First-principles data

compound  symmetry  case  functional  result
Nb6PtAl  Pm-3  Ge substituting for Al, 1 in 4  r²SCAN+SOC  density of states within about 0.4 eV of the Fermi level 1.108 states/eV per atom
AlAuNb₄C₂  P6̄m2  -  r²SCAN  energy of formation -0.6 eV per atom